{"compound": "sinoite (disilicon dinitride oxide)", "system": "Cu_Si center, net spin 4 μB at charge +1 and 3 μB at charge 0", "method": "DD-r2SCAN", "remark": "such values missed their lab check", "Franck–Condon shift dFC in charge state +1, from the geometry of charge state 0 [eV]": 0.94, "mean number of phonons emitted (Huang–Rhys factor) on relaxing in charge state +1 from the charge 0 geometry": 15, "1D effective phonon energy ħΩ, charge +1, +1/0 CCD [meV]": 53, "Franck–Condon shift dFC in charge state 0, from the geometry of charge state +1 [eV]": 1.00, "mean number of phonons emitted (Huang–Rhys factor) on relaxing in charge state 0 from the charge +1 geometry": 14, "1D effective phonon energy ħΩ, charge 0, +1/0 CCD [meV]": 60}
{"compound": "C-type scandium oxide", "system": "Al_Sc center, on the Sc site with 6 O neighbours at a mean 2.12 Å, net spin 1 μB at charge +1 and 0 μB at charge 0, in a metastable form at charge 0", "method": "r²SCAN", "remark": "from an extrapolated curve; such values missed their lab check", "Franck–Condon shift dFC in charge state +1, from the geometry of charge state 0 [eV]": 0.75, "mean number of phonons emitted (Huang–Rhys factor) on relaxing in charge state +1 from the charge 0 geometry": 18}
{"compound": "alpha-alumina", "system": "Au_Al center, net spin 1 μB at charge -1 and 0 μB at charge -2", "method": "DD-r2SCAN", "remark": "such values missed their lab check", "Franck–Condon shift dFC in charge state -1, from the geometry of charge state -2 [eV]": 1.57, "mean number of phonons emitted (Huang–Rhys factor) on relaxing in charge state -1 from the charge -2 geometry": 66, "1D effective phonon energy ħΩ, charge -1, -1/-2 CCD [meV]": 19, "Franck–Condon shift dFC in charge state -2, from the geometry of charge state -1 [eV]": 1.89, "mean number of phonons emitted (Huang–Rhys factor) on relaxing in charge state -2 from the charge -1 geometry": 87, "1D effective phonon energy ħΩ, charge -2, -1/-2 CCD [meV]": 18}
{"compound": "CuAu-I ordered InGaAs₂", "system": "Ag_Ga center, net spin 1 μB at charge -1 and 0 μB at charge -2", "method": "DD-r2SCAN", "remark": "such values missed their lab check", "Franck–Condon shift dFC in charge state -1, from the geometry of charge state -2 [eV]": 0.08, "mean number of phonons emitted (Huang–Rhys factor) on relaxing in charge state -1 from the charge -2 geometry": 6.5, "1D effective phonon energy ħΩ, charge -1, -1/-2 CCD [meV]": 11, "Franck–Condon shift dFC in charge state -2, from the geometry of charge state -1 [eV]": 0.09, "mean number of phonons emitted (Huang–Rhys factor) on relaxing in charge state -2 from the charge -1 geometry": 6.8, "1D effective phonon energy ħΩ, charge -2, -1/-2 CCD [meV]": 11}
{"compound": "InGaZnO4", "space_group": "P2/m", "system": "Si on Ga's site next to interstitial F, with its cations ordered, net spin 2 μB at charge +2 and 1 μB at charge +1", "method": "HISS", "remark": "the same atoms are lower as another defect; the pair isn't bound at some charges; such values missed their lab check", "Franck–Condon shift dFC in charge state +2, from the geometry of charge state +1 [eV]": 1.25, "mean number of phonons emitted (Huang–Rhys factor) on relaxing in charge state +2 from the charge +1 geometry": 42, "1D effective phonon energy ħΩ, charge +2, +2/+1 CCD [meV]": 26, "Franck–Condon shift dFC in charge state +1, from the geometry of charge state +2 [eV]": 1.46, "mean number of phonons emitted (Huang–Rhys factor) on relaxing in charge state +1 from the charge +2 geometry": 43, "1D effective phonon energy ħΩ, charge +1, +2/+1 CCD [meV]": 31}
{"compound": "m-hafnium oxide", "system": "(Sn_Hf–Hᵢ) defect complex, net spin 0 μB at charge -1 and 1 μB at charge -2, in a metastable form at charge -2", "method": "DD-r2SCAN", "remark": "one charge is never the lowest (negative U); the pair isn't bound at some charges; from an extrapolated curve; such values missed their lab check", "Franck–Condon shift dFC in charge state -2, from the geometry of charge state -1 [eV]": 1.13, "mean number of phonons emitted (Huang–Rhys factor) on relaxing in charge state -2 from the charge -1 geometry": 25}
{"compound": "MgO", "space_group": "Fm-3m", "system": "Ga on Mg's site, net spin 1 μB at charge 0 and 0 μB at charge -1", "method": "HISS", "remark": "one charge is never the lowest (negative U); such values missed their lab check", "Franck–Condon shift dFC in charge state 0, from the geometry of charge state -1 [eV]": 1.59, "mean number of phonons emitted (Huang–Rhys factor) on relaxing in charge state 0 from the charge -1 geometry": 23, "1D effective phonon energy ħΩ, charge 0, 0/-1 CCD [meV]": 65, "Franck–Condon shift dFC in charge state -1, from the geometry of charge state 0 [eV]": 1.57, "mean number of phonons emitted (Huang–Rhys factor) on relaxing in charge state -1 from the charge 0 geometry": 21, "1D effective phonon energy ħΩ, charge -1, 0/-1 CCD [meV]": 69}
{"compound": "diamond cubic Si", "space_group": "Fd-3m", "system": "C on Si's site next to interstitial Cl, net spin 0 μB at charge +1 and 1 μB at charge 0", "method": "DD-r2SCAN", "remark": "from an extrapolated curve; such values missed their lab check", "Franck–Condon shift dFC in charge state 0, from the geometry of charge state +1 [eV]": 0.16, "mean number of phonons emitted (Huang–Rhys factor) on relaxing in charge state 0 from the charge +1 geometry": 6.5}
{"compound": "zinc-blende SiGe", "space_group": "F-43m", "system": "Ga on Si's site next to a vacancy of Ge, an ordered alloy, net spin 0 μB at charge +1 and 1 μB at charge 0", "method": "r²SCAN", "remark": "the same atoms are lower as another defect; one charge would lose its carrier to a band; such values missed their lab check", "Franck–Condon shift dFC in charge state +1, from the geometry of charge state 0 [eV]": 0.07, "mean number of phonons emitted (Huang–Rhys factor) on relaxing in charge state +1 from the charge 0 geometry": 6.5, "1D effective phonon energy ħΩ, charge +1, +1/0 CCD [meV]": 10, "Franck–Condon shift dFC in charge state 0, from the geometry of charge state +1 [eV]": 0.06, "mean number of phonons emitted (Huang–Rhys factor) on relaxing in charge state 0 from the charge +1 geometry": 6.5, "1D effective phonon energy ħΩ, charge 0, +1/0 CCD [meV]": 9}
{"compound": "zinc blende gallium arsenide", "system": "(Te_As–V_As) defect complex, net spin 0 μB at charge +2 and 1 μB at charge +1", "method": "HISS", "remark": "one charge is never the lowest (negative U); such values missed their lab check", "Franck–Condon shift dFC in charge state +2, from the geometry of charge state +1 [eV]": 0.50, "mean number of phonons emitted (Huang–Rhys factor) on relaxing in charge state +2 from the charge +1 geometry": 39, "1D effective phonon energy ħΩ, charge +2, +2/+1 CCD [meV]": 13, "Franck–Condon shift dFC in charge state +1, from the geometry of charge state +2 [eV]": 0.48, "mean number of phonons emitted (Huang–Rhys factor) on relaxing in charge state +1 from the charge +2 geometry": 36, "1D effective phonon energy ħΩ, charge +1, +2/+1 CCD [meV]": 13}
{"compound": "alpha-quartz silica", "system": "(C_O–Liᵢ) defect complex, net spin 1 μB at charge 0 and 0 μB at charge -1", "method": "HISS", "remark": "such values missed their lab check", "Franck–Condon shift dFC in charge state 0, from the geometry of charge state -1 [eV]": 1.26, "mean number of phonons emitted (Huang–Rhys factor) on relaxing in charge state 0 from the charge -1 geometry": 25, "1D effective phonon energy ħΩ, charge 0, 0/-1 CCD [meV]": 42, "Franck–Condon shift dFC in charge state -1, from the geometry of charge state 0 [eV]": 1.28, "mean number of phonons emitted (Huang–Rhys factor) on relaxing in charge state -1 from the charge 0 geometry": 23, "1D effective phonon energy ħΩ, charge -1, 0/-1 CCD [meV]": 46}
{"compound": "cubic boron phosphide", "system": "Ir_B center", "method": "r2SCAN with HSE06 band edges", "remark": "unreliable, as a larger cell changes the relaxation energy greatly", "relaxation energy for electron capture in charge state +1 [eV]": 0.29, "⟨ħω⟩ (e⁻ capture, initial q = +1) [meV]": 45}
{"compound": "wurtzite zinc oxide", "space_group": "P6₃mc", "system": "Ir_Zn center, net spin 0 μB at charge +3 and 1 μB at charge +2", "method": "HISS", "remark": "such values missed their lab check", "Franck–Condon shift dFC in charge state +3, from the geometry of charge state +2 [eV]": 1.21, "mean number of phonons emitted (Huang–Rhys factor) on relaxing in charge state +3 from the charge +2 geometry": 37, "1D effective phonon energy ħΩ, charge +3, +3/+2 CCD [meV]": 29, "Franck–Condon shift dFC in charge state +2, from the geometry of charge state +3 [eV]": 1.35, "mean number of phonons emitted (Huang–Rhys factor) on relaxing in charge state +2 from the charge +3 geometry": 39, "1D effective phonon energy ħΩ, charge +2, +3/+2 CCD [meV]": 31}
{"compound": "4H-SiC", "space_group": "P63mc", "system": "Ge on Si's site next to a vacancy of C, on the hexagonal site of Si and the quasi-cubic site of C, net spin 0 μB at charge +2 and 1 μB at charge +1", "method": "r²SCAN", "remark": "such values missed their lab check", "Franck–Condon shift dFC in charge state +2, from the geometry of charge state +1 [eV]": 0.55, "mean number of phonons emitted (Huang–Rhys factor) on relaxing in charge state +2 from the charge +1 geometry": 14, "1D effective phonon energy ħΩ, charge +2, +2/+1 CCD [meV]": 36, "Franck–Condon shift dFC in charge state +1, from the geometry of charge state +2 [eV]": 0.49, "mean number of phonons emitted (Huang–Rhys factor) on relaxing in charge state +1 from the charge +2 geometry": 12, "1D effective phonon energy ħΩ, charge +1, +2/+1 CCD [meV]": 35}
{"compound": "monoclinic zirconia", "space_group": "P2₁/c", "system": "Mg_Zr center, net spin 1 μB at charge +1 and 0 μB at charge 0", "method": "DD-r2SCAN", "remark": "the same atoms are lower as another defect; from an extrapolated curve; such values missed their lab check", "Franck–Condon shift dFC in charge state +1, from the geometry of charge state 0 [eV]": 1.23, "mean number of phonons emitted (Huang–Rhys factor) on relaxing in charge state +1 from the charge 0 geometry": 28}
{"compound": "hexagonal gallium nitride", "system": "(B_Ga–Li_Ga) defect complex, net spin 1 μB at charge +1 and 0 μB at charge 0, in a metastable form at charge 0", "method": "r²SCAN", "remark": "the same atoms are lower as another defect; the spin is unsure; such values missed their lab check", "Franck–Condon shift dFC in charge state +1, from the geometry of charge state 0 [eV]": 0.98, "mean number of phonons emitted (Huang–Rhys factor) on relaxing in charge state +1 from the charge 0 geometry": 34, "1D effective phonon energy ħΩ, charge +1, +1/0 CCD [meV]": 26, "Franck–Condon shift dFC in charge state 0, from the geometry of charge state +1 [eV]": 1.08, "mean number of phonons emitted (Huang–Rhys factor) on relaxing in charge state 0 from the charge +1 geometry": 33, "1D effective phonon energy ħΩ, charge 0, +1/0 CCD [meV]": 29}
{"compound": "3C-gallium phosphide", "system": "Sb_Ga center, net spin 0 μB at charge 0 and 1 μB at charge -1", "method": "HISS", "remark": "such values missed their lab check", "Franck–Condon shift dFC in charge state 0, from the geometry of charge state -1 [eV]": 0.35, "mean number of phonons emitted (Huang–Rhys factor) on relaxing in charge state 0 from the charge -1 geometry": 21, "1D effective phonon energy ħΩ, charge 0, 0/-1 CCD [meV]": 16, "1D effective phonon energy ħΩ, charge -1, 0/-1 CCD [meV]": 9, "photoluminescence linewidth at 0 K for recombination of a valence-band hole with the defect in charge state -1 [eV]": 0.11}
{"compound": "α-quartz GeO2", "space_group": "P3121", "system": "S on O's site, net spin 1 μB at charge +1 and 0 μB at charge 0", "method": "DD-r2SCAN", "remark": "the same atoms are lower as another defect; such values missed their lab check", "Franck–Condon shift dFC in charge state +1, from the geometry of charge state 0 [eV]": 1.03, "mean number of phonons emitted (Huang–Rhys factor) on relaxing in charge state +1 from the charge 0 geometry": 28, "1D effective phonon energy ħΩ, charge +1, +1/0 CCD [meV]": 30, "Franck–Condon shift dFC in charge state 0, from the geometry of charge state +1 [eV]": 1.10, "mean number of phonons emitted (Huang–Rhys factor) on relaxing in charge state 0 from the charge +1 geometry": 27, "1D effective phonon energy ħΩ, charge 0, +1/0 CCD [meV]": 34}
{"compound": "monoclinic gallium oxide", "system": "(Al_Ga–V_O) defect complex, on the O site with 3 Ga neighbours at a mean 1.91 Å and the Ga site with 6 O neighbours at a mean 2.00 Å, net spin 0 μB at charge +2 and 1 μB at charge +1, in a metastable form at charge +2", "method": "HSE06", "remark": "one charge is never the lowest (negative U); the pair isn't bound at some charges; such values missed their lab check", "Franck–Condon shift dFC in charge state +2, from the geometry of charge state +1 [eV]": 1.86}
{"compound": "antiferrodistortive strontium titanate", "system": "Mo_Ti center, net spin 1 μB at charge +1 and 2 μB at charge 0", "method": "r²SCAN", "remark": "depends on the cell's size; may include a distortion of the host itself; from an extrapolated curve; such values missed their lab check", "Franck–Condon shift dFC in charge state 0, from the geometry of charge state +1 [eV]": 0.56, "mean number of phonons emitted (Huang–Rhys factor) on relaxing in charge state 0 from the charge +1 geometry": 13}
{"compound": "GeSi₃", "space_group": "P-4m2", "system": "Nb_Si center, an ordered alloy, on the 2g site with 2 Si + 2 Ge neighbours at a mean 2.38 Å", "method": "HSE06", "remark": "a charge may not be stable; unreliable, as a larger cell changes the relaxation energy greatly; this method missed its lab check on levels", "relaxation energy for electron capture in charge state +1 [eV]": 0.27, "⟨ħω⟩ (e⁻ capture, initial q = +1) [meV]": 14}
{"compound": "bixbyite indium oxide", "system": "Tc_In center, on the In site with 6 O neighbours at a mean 2.19 Å, net spin 2 μB at charge +2 and 3 μB at charge +1, in a metastable form at charge +1", "method": "r²SCAN", "remark": "such values missed their lab check", "Franck–Condon shift dFC in charge state +2, from the geometry of charge state +1 [eV]": 0.90, "mean number of phonons emitted (Huang–Rhys factor) on relaxing in charge state +2 from the charge +1 geometry": 21, "1D effective phonon energy ħΩ, charge +2, +2/+1 CCD [meV]": 37, "1D effective phonon energy ħΩ, charge +1, +2/+1 CCD [meV]": 37}
{"compound": "2H-aluminum nitride", "system": "Cr_Al center, net spin 3 μB at charge 0 and 4 μB at charge -1", "method": "HSE06", "remark": "such values missed their lab check", "Franck–Condon shift dFC in charge state 0, from the geometry of charge state -1 [eV]": 0.81, "mean number of phonons emitted (Huang–Rhys factor) on relaxing in charge state 0 from the charge -1 geometry": 10, "1D effective phonon energy ħΩ, charge 0, 0/-1 CCD [meV]": 72, "Franck–Condon shift dFC in charge state -1, from the geometry of charge state 0 [eV]": 0.81, "mean number of phonons emitted (Huang–Rhys factor) on relaxing in charge state -1 from the charge 0 geometry": 11, "1D effective phonon energy ħΩ, charge -1, 0/-1 CCD [meV]": 67}
{"compound": "cubic diamond (carbon)", "system": "Nb_C center, net spin 0 μB at charge +1 and 1 μB at charge 0", "method": "HISS", "remark": "such values missed their lab check", "Franck–Condon shift dFC in charge state +1, from the geometry of charge state 0 [eV]": 0.56, "mean number of phonons emitted (Huang–Rhys factor) on relaxing in charge state +1 from the charge 0 geometry": 15, "1D effective phonon energy ħΩ, charge +1, +1/0 CCD [meV]": 37, "Franck–Condon shift dFC in charge state 0, from the geometry of charge state +1 [eV]": 0.84, "mean number of phonons emitted (Huang–Rhys factor) on relaxing in charge state 0 from the charge +1 geometry": 33, "1D effective phonon energy ħΩ, charge 0, +1/0 CCD [meV]": 25}
{"compound": "hexagonal lanthanum oxide", "space_group": "P-3m1", "system": "Co_La center, net spin 4 μB at charge 0 and 3 μB at charge -1", "method": "HSE06", "remark": "such values missed their lab check", "Franck–Condon shift dFC in charge state 0, from the geometry of charge state -1 [eV]": 1.29, "mean number of phonons emitted (Huang–Rhys factor) on relaxing in charge state 0 from the charge -1 geometry": 30, "1D effective phonon energy ħΩ, charge 0, 0/-1 CCD [meV]": 39, "Franck–Condon shift dFC in charge state -1, from the geometry of charge state 0 [eV]": 1.27, "mean number of phonons emitted (Huang–Rhys factor) on relaxing in charge state -1 from the charge 0 geometry": 32, "1D effective phonon energy ħΩ, charge -1, 0/-1 CCD [meV]": 35}
{"compound": "beta-Si3N4", "space_group": "P63/m", "system": "Hf on Si's site next to a vacancy of N, on the N site with 3 Si neighbours at a mean 1.73 Å, net spin 1 μB at charge 0 and 0 μB at charge -1", "method": "r²SCAN", "remark": "such values missed their lab check", "Franck–Condon shift dFC in charge state 0, from the geometry of charge state -1 [eV]": 0.72, "mean number of phonons emitted (Huang–Rhys factor) on relaxing in charge state 0 from the charge -1 geometry": 14, "1D effective phonon energy ħΩ, charge 0, 0/-1 CCD [meV]": 41, "Franck–Condon shift dFC in charge state -1, from the geometry of charge state 0 [eV]": 0.73, "mean number of phonons emitted (Huang–Rhys factor) on relaxing in charge state -1 from the charge 0 geometry": 14, "1D effective phonon energy ħΩ, charge -1, 0/-1 CCD [meV]": 42}
{"compound": "wurtzite beryllium oxide", "space_group": "P6₃mc", "system": "B_Be center, net spin 0 μB at charge -1 and 1 μB at charge -2", "method": "r²SCAN", "remark": "it has rearranged away from the named sites; one charge is never the lowest (negative U); from an extrapolated curve; such values missed their lab check", "Franck–Condon shift dFC in charge state -2, from the geometry of charge state -1 [eV]": 3.78, "mean number of phonons emitted (Huang–Rhys factor) on relaxing in charge state -2 from the charge -1 geometry": 67}
{"compound": "cubic yttrium oxide", "space_group": "Ia-3", "system": "Cu_Y center, on the Y site with 6 O neighbours at a mean 2.28 Å, net spin 1 μB at charge -1 and 0 μB at charge -2", "method": "r²SCAN", "remark": "it has rearranged away from the named sites; such values missed their lab check", "Franck–Condon shift dFC in charge state -1, from the geometry of charge state -2 [eV]": 1.44, "mean number of phonons emitted (Huang–Rhys factor) on relaxing in charge state -1 from the charge -2 geometry": 51, "1D effective phonon energy ħΩ, charge -1, -1/-2 CCD [meV]": 24, "Franck–Condon shift dFC in charge state -2, from the geometry of charge state -1 [eV]": 1.47, "mean number of phonons emitted (Huang–Rhys factor) on relaxing in charge state -2 from the charge -1 geometry": 57, "1D effective phonon energy ħΩ, charge -2, -1/-2 CCD [meV]": 22}
{"compound": "2H-tungsten diselenide", "system": "F_Se center", "method": "DD-RSH-CAM", "remark": "unreliable, as a larger cell changes the relaxation energy greatly; this method missed its lab check on levels", "relaxation energy for electron capture in charge state +1 [eV]": 0.52}
{"compound": "rutile tin dioxide", "system": "C_O center, net spin 0 μB at charge +6 and 1 μB at charge +5", "method": "HSE06", "remark": "it has rearranged away from the named sites; the same atoms are lower as another defect; one charge is never the lowest (negative U); an unsure charge correction; such values missed their lab check", "Franck–Condon shift dFC in charge state +6, from the geometry of charge state +5 [eV]": 0.86, "mean number of phonons emitted (Huang–Rhys factor) on relaxing in charge state +6 from the charge +5 geometry": 30, "1D effective phonon energy ħΩ, charge +6, +6/+5 CCD [meV]": 22, "1D effective phonon energy ħΩ, charge +5, +6/+5 CCD [meV]": 18}